Computed values

With r²SCAN+rVV10, we obtain for Hf(CN$_{2}$)$_{2}$ in No. 60 a total magnetic moment per atom of 0.00 Bohr magnetons per atom.
With r2SCAN, we obtain for the (211) surface of L12 ScIn$_{3}$ a surface energy per unit area of 0.75 J/m².
Calculations on chalcostibite CuSbS$_{2}$ (temperature: 600, carriers: electrons, doping: 19) with r2SCAN yield an AMSET electron mobility along the second-best axis at 600 K of 18 cm² V⁻¹ s⁻¹, a Fröhlich scattering fraction for electrons in the impurity-free crystal at 600 K of 82 %, an inverse electron lifetime due to polar phonons in the impurity-free crystal at 600 K of 131.0 per ps, an electron drift mobility μ computed using AMSET at a carrier density of 10¹⁹ cm⁻³ and 600 K of 15 cm² V⁻¹ s⁻¹, an n-type electrical conductivity from AMSET at a carrier density of 10¹⁹ cm⁻³ and T = 600 K of 24 S/cm and an AMSET power factor at 600 K and optimal electron doping along the most favourable axis of 53.5 μW/(cm K²).
Calculations on Ga2AlN3 in Imm2 with DD-r²SCANH with spin-orbit coupling yield a lowest direct band-to-band transition energy minus band gap in DD-r2SCANH of 0.00 eV.
Calculations on Hf3TiIn2C2 in P3m1 with PBEsol yield a square-wire resistivity ρ (w = 8 nm, T = 300 K, SOC included) of 17.7 micro-ohm cm.
With r²SCAN, harmonic, we obtain for Ba$_{3}$O$_{2}$Cl in No. 164 a lowest zone-centre optical mode frequency calculated with r2SCAN (negative if imaginary) of 60 1/cm, a highest Γ-point phonon frequency without LO-TO splitting (r2SCAN) of 237 1/cm, a lowest wavenumber of the cell-doubling phonons calculated with r2SCAN (negative if imaginary) of 34 1/cm, a frequency of the most unstable phonon mode from r2SCAN (negative, or 0 if all modes are stable) of 0 1/cm, a maximum phonon wavenumber at the r2SCAN level of 261 1/cm and a first moment of the normalized r2SCAN phonon density of states of 147 1/cm.
With r²SCAN+rVV10, we obtain for Si2S3 in Pnma a formation energy per atom of -0.42 eV per atom.
With HSE06, we obtain for perovskite LaTmO$_{3}$ (remark: 4f levels left out) a computed minimum direct band gap of 6.47 eV and a computed E$_{g}$^SOC of 6.42 eV.